DFT results

Hg3STe2 (I-4m2, No. 119), (100) surface, 6.7 Å thin film | N12-SX | theoretical E_g 1.1 eV
AlMgRh2 (P4/mmm, No. 123), (110) surface, 8.5 Å thin film | r²SCAN+SOC | density of states N(E) averaged over approximately E_F ± 0.2 eV 0.496 states/eV per atom
Ga2Mg (I4/mmm, No. 139), In_Mg defect, 1 out of 9 | hybrid DFT (HSE06) | ΔE_sub 0.4 eV
ordered NbMo0.25W0.75B (Cm, No. 8) | TM (remark: doubtful: it includes the strain energy of another functional's geometry) | energy relative to the composition-weighted average of NbMoB and NbWB in their Cmcm forms -0.820 meV atom⁻¹
AlInNSb (P3m1, No. 156), (11-20) surface, 5.8 Å thin film | hybrid DFT (HSE06) | theoretical direct gap E_g,dir 0.784 eV
FeO6RuSr2 (Fm-3m, No. 225) | HISS | theoretical E_g 2.3 eV
MnO4Ti (P2/c, No. 13) | hybrid DFT (HSE06) (remark: not the ground state) | magnetic moment 0.5 μ_B/atom
In5Pt (I4/mcm, No. 140) | optPBE-vdW | theoretical E_g 0.0 eV
MnPd6Ni (P4/mmm), Ag substituting for Pd (next to 2 Mn, 2 Ni and 8 Pd), 1 in 24 | DFT-PBEsol | density of states N(E) averaged over approximately E_F ± 0.4 eV 1.303 states/eV per atom | spin polarization ratio near the Fermi energy -18.81 % | cell spin magnetic moment 23.57 μB | largest local spin magnetic moment μ_spin 3.914 μB
Sb5ScSe3Te6 (Cm, No. 8) | r²SCAN+D3(BJ) | atomic volume 31 Å^3/atom
AlAs2In5Sb4 (Pm, No. 6), In_Sb^{×} defect (site 1 of 4), relative to the pure elements, supercell of 24 atoms | hybrid DFT (HSE06) (remark: doubtful: it includes the strain energy of another functional's geometry) | ΔE_f 1.9 eV
Sc2Ir5B2Si (P4/mbm), neutral Sc-on-Ir antisite (4-fold site), 40-atom cell | DFT (r2SCAN) | average outward displacement of the defect's nearest neighbors 0.095 Å | largest displacement of a host atom 0.096 Å